Simulation summary

Formula	Case	Functional	Remark	Elastic constant C44 [GPa]	Elastic constant C55 [GPa]	Elastic constant C66 [GPa]
polar o-Hf0.5Zr0.5O2 with 12.5% of the cations replaced by Ti	(001)-oriented film, ε = +2% (biaxial), one Hf14Zr14Ti4O64 special quasirandom structure, monodomain, x1 along the long cell axis, x3 along P referenced to fluorite	GGA-PBEsol	not checked against measurements	74	36	86
Al,Ga-codoped polar orthorhombic (Pca2_1) Hf0.5Zr0.5O2 with Al on 6.25% and Ga on 6.25% of the cation sites and compensating vacancies on 3.12% of the O sites	σ = 0, Hf14Zr14Al2Ga2O62 SQS (one configuration), monodomain, direction 1 = longest axis, direction 3 = +P defined from the fluorite structure	r²SCAN	not checked against measurements; the polar phase is strongly distorted	67	48	77
polar o-ZrO2 with 6.25% of the cations replaced by Ge	(001)-oriented film, ε = -1% (biaxial), one Zr30Ge2O64 special quasirandom structure, monodomain, x1 along the long cell axis, x3 along P referenced to fluorite	DFT-LDA	not checked against measurements	82	82	124
Pca2₁ ZrO2 with 6.25% Sc on cation sites, compensated by vacancies on 1.56% of O sites	(111)-oriented film, ε = +2% (biaxial), one Zr30Sc2O63 special quasirandom structure, monodomain, x1 along the long cell axis, x3 along P referenced to fluorite	r2SCAN+rVV10	not checked against measurements	72	57	93
polar orthorhombic (Pca21) Hf0.5Zr0.5O2 with Ga on 3.12% of the cation sites and Ta on 3.12% of the cation sites	σ = 0, Hf15Zr15GaTaO64 SQS (one configuration), monodomain, direction 1 = longest axis, direction 3 = +P defined from the fluorite structure	r²SCAN	not checked against measurements	86	82	121
Pca2₁ Hf0.5Zr0.5O2 with 12.5% Sc on cation sites, compensated by vacancies on 3.12% of O sites	(111)-oriented film, ε = -2% (biaxial), one Hf14Zr14Sc4O62 special quasirandom structure, monodomain, x1 along the long cell axis, x3 along P referenced to fluorite	DFT-LDA	not checked against measurements; the polar phase is strongly distorted	45	65	76
polar orthorhombic (Pca21) Hf0.5Zr0.5O2 with In on 12.5% of the cation sites and Nb on 12.5% of the cation sites	σ = 0, Hf12Zr12In4Nb4O64 SQS (one configuration), monodomain, direction 1 = longest axis, direction 3 = +P defined from the fluorite structure	r2SCAN+rVV10	not checked against measurements	87	82	121
Pca2₁ ZrO2 with 6.25% Er on cation sites, compensated by vacancies on 1.56% of O sites	(111)-oriented film, ε = -2% (biaxial), one Zr30Er2O63 special quasirandom structure, monodomain, x1 along the long cell axis, x3 along P referenced to fluorite	DFT-LDA	not checked against measurements	81	85	121
Pca2₁ HfO2 with 6.25% Nd on cation sites, compensated by vacancies on 1.56% of O sites	(111)-oriented film, ε = 0% (biaxial), one Hf30Nd2O63 special quasirandom structure, monodomain, x1 along the long cell axis, x3 along P referenced to fluorite	r2SCAN+rVV10	not checked against measurements	92	85	122
Pca2₁ ZrO2 with 3.12% Mg on cation sites, compensated by vacancies on 1.56% of O sites	(001)-oriented film, ε = -2% (biaxial), one Zr31MgO63 special quasirandom structure, monodomain, x1 along the long cell axis, x3 along P referenced to fluorite	r2SCAN+rVV10	not checked against measurements	84	92	132
polar orthorhombic Hf0.75Zr0.25O2 (S.G. 29, Pca21), 1.56% O site vacancies, uncompensated	σ = 0, Hf24Zr8O63 SQS (one configuration), monodomain, direction 1 = longest axis, direction 3 = +P defined from the fluorite structure	r²SCAN	not checked against measurements	94	90	132
Y,Ge-codoped polar orthorhombic (Pca2_1) Hf0.5Zr0.5O2 with Y on 12.5% and Ge on 6.25% of the cation sites and compensating vacancies on 3.12% of the O sites	σ = 0, Hf13Zr13Y4Ge2O62 SQS (one configuration), monodomain, direction 1 = longest axis, direction 3 = +P defined from the fluorite structure	DFT-LDA	not checked against measurements	54	65	97
polar orthorhombic ZrO2 with both Sn substitution (3.12% of cation sites) and uncompensated O-site vacancies (1.56% of O sites)	σ = 0, Zr31SnO63 SQS (one configuration), monodomain, direction 1 = longest axis, direction 3 = +P defined from the fluorite structure	GGA-PBEsol	not checked against measurements	78	79	110
Pca2₁ HfO2 with 6.25% Gd on cation sites, compensated by vacancies on 1.56% of O sites	(001)-oriented film, ε = +2% (biaxial), one Hf30Gd2O63 special quasirandom structure, monodomain, x1 along the long cell axis, x3 along P referenced to fluorite	r2SCAN+rVV10	not checked against measurements	86	65	102
Pca2₁ HfO2 with 3.12% Ca on cation sites, compensated by vacancies on 1.56% of O sites	(111)-oriented film, ε = -1% (biaxial), one Hf31CaO63 special quasirandom structure, monodomain, x1 along the long cell axis, x3 along P referenced to fluorite	GGA-PBEsol	not checked against measurements	88	88	125
polar orthorhombic (Pca21) ZrO2 with In on 3.12% of the cation sites and Nb on 3.12% of the cation sites	σ = 0, Zr30InNbO64 SQS (one configuration), monodomain, direction 1 = longest axis, direction 3 = +P defined from the fluorite structure	r2SCAN+rVV10	not checked against measurements	86	87	124
Al,Ti-codoped polar orthorhombic (Pca2_1) Hf0.5Zr0.5O2 with Al on 12.5% and Ti on 6.25% of the cation sites and compensating vacancies on 3.12% of the O sites	σ = 0, Hf13Zr13Al4Ti2O62 SQS (one configuration), monodomain, direction 1 = longest axis, direction 3 = +P defined from the fluorite structure	r2SCAN+rVV10	not checked against measurements; a more distorted form of the stress-free polar phase is lower	69	41	86
Pca2₁ Hf0.5Zr0.5O2 with 6.25% Gd on cation sites, compensated by vacancies on 1.56% of O sites	(001)-oriented film, ε = -2% (biaxial), one Hf15Zr15Gd2O63 special quasirandom structure, monodomain, x1 along the long cell axis, x3 along P referenced to fluorite	DFT-LDA	not checked against measurements	87	91	134
Gd,Ti-codoped polar orthorhombic (Pca2_1) Hf0.5Zr0.5O2 with Gd on 12.5% and Ti on 6.25% of the cation sites and compensating vacancies on 3.12% of the O sites	σ = 0, Hf13Zr13Gd4Ti2O62 SQS (one configuration), monodomain, direction 1 = longest axis, direction 3 = +P defined from the fluorite structure	r2SCAN+rVV10	not checked against measurements; the polar phase is strongly distorted	74	66	85
polar orthorhombic (Pca21) ZrO2 with Sc on 12.5% of the cation sites and Nb on 12.5% of the cation sites	σ = 0, Zr24Sc4Nb4O64 SQS (one configuration), monodomain, direction 1 = longest axis, direction 3 = +P defined from the fluorite structure	r²SCAN	not checked against measurements	82	75	114
polar orthorhombic (Pca2_1) HfO2, Y on 6.25% of cation sites, compensating O vacancies on 1.56% of O sites, uncompensated O vacancies on 3.12% of O sites	σ = 0, Hf30Y2O61 SQS (one configuration), monodomain, direction 1 = longest axis, direction 3 = +P defined from the fluorite structure	DFT-LDA	not checked against measurements; an electronic state is unsure	90	90	127
polar o-Hf0.5Zr0.5O2 with 6.25% of the cations replaced by Ge	(111)-oriented film, ε = 0% (biaxial), one Hf15Zr15Ge2O64 special quasirandom structure, monodomain, x1 along the long cell axis, x3 along P referenced to fluorite	r²SCAN	not checked against measurements	83	57	102
La,Sc-codoped polar orthorhombic (Pca2_1) Hf0.5Zr0.5O2 with La on 6.25% and Sc on 6.25% of the cation sites and compensating vacancies on 3.12% of the O sites	σ = 0, Hf14Zr14La2Sc2O62 SQS (one configuration), monodomain, direction 1 = longest axis, direction 3 = +P defined from the fluorite structure	r2SCAN+rVV10	not checked against measurements; the polar phase is strongly distorted	71	58	90
polar orthorhombic (Pca21) HfO2 with Zr on 25% of the cation sites, with the dopants filling adjacent cation planes in turn, normal to the polar phase's c axis	stress-free, Hf24Zr8O64 cell, single domain, axis 1 the long one and 3 along the polarization as counted from fluorite	DFT-LDA	not checked against measurements	94	100	142
polar orthorhombic (Pca21) Hf0.5Zr0.5O2 with La on 6.25% of the cation sites, Ti on 3.12% of the cation sites and compensating vacancies on 1.56% of the O sites	stress-free, one quasi-random Zr15Hf14La2TiO63 cell, single domain, axis 1 the long one and 3 along the polarization as counted from fluorite	r²SCAN	not checked against measurements	81	65	104
Pca2₁ HfO2 with 6.25% Er on cation sites, compensated by vacancies on 1.56% of O sites	(001)-oriented film, ε = -2% (biaxial), one Hf30Er2O63 special quasirandom structure, monodomain, x1 along the long cell axis, x3 along P referenced to fluorite	GGA-PBEsol	not checked against measurements	88	91	134
cerium-doped Pca2_1 ZrO2 (6.25% of cation sites) with the dopants filling neighbouring cation planes perpendicular to the polar c axis successively	no applied stress, Zr30Ce2O64 model cell, single-domain crystal, axis convention: 1 the longest axis, 3 parallel to P on the fluorite-referenced branch	r2SCAN+rVV10	not checked against measurements	85	84	119
Al,Ti-codoped polar orthorhombic (Pca2_1) HfO2 with Al on 12.5% and Ti on 6.25% of the cation sites and compensating vacancies on 3.12% of the O sites	σ = 0, Hf26Al4Ti2O62 SQS (one configuration), monodomain, direction 1 = longest axis, direction 3 = +P defined from the fluorite structure	r²SCAN	not checked against measurements; the polar phase is strongly distorted	70	27	79
Pca2₁ Hf0.5Zr0.5O2 with 18.8% Dy on cation sites, compensated by vacancies on 4.69% of O sites	σ = 0, Hf13Zr13Dy6O61 SQS (one configuration), monodomain, direction 1 = longest axis, direction 3 = +P defined from the fluorite structure	r²SCAN	not checked against measurements; the polar phase is strongly distorted; a more distorted form of the stress-free polar phase is lower	54	65	78
polar orthorhombic (Pca21) ZrO2 with Y on 6.25% of the cation sites and compensating vacancies on 1.56% of the O sites	(111) film at -2% biaxial strain, one quasi-random Zr30Y2O63 cell, single domain, axis 1 the long one and 3 along the polarization as counted from fluorite	r2SCAN+rVV10	not checked against measurements	83	83	118
Pca2₁ ZrO2 with 6.25% Nd on cation sites, compensated by vacancies on 1.56% of O sites	(001)-oriented film, ε = +2% (biaxial), one Zr30Nd2O63 special quasirandom structure, monodomain, x1 along the long cell axis, x3 along P referenced to fluorite	r2SCAN+rVV10	not checked against measurements	76	57	86
polar orthorhombic (Pca21) ZrO2 with Ba on 3.12% of the cation sites and compensating vacancies on 1.56% of the O sites	(001) film at -1% biaxial strain, one quasi-random Zr31BaO63 cell, single domain, axis 1 the long one and 3 along the polarization as counted from fluorite	GGA-PBEsol	not checked against measurements	81	83	116